Computed values

formula, method, Ru-C bond length to the leaving ligand in the reactant [Å], total Wiberg-Mayer bond order to the leaving ligand, reciprocal of the compliance constant of the bond that breaks [N/m], q_Bader(leaving ligand) in the reactant [e], ΔE_elec for dissociation into unrelaxed fragments [kJ/mol]
gas-phase reaction Ru(allyl)2(CO)2 → Ru(allyl)2(CO) + CO, PBE0-D3(BJ), 1.885, 0.95, 292, -0.18, 222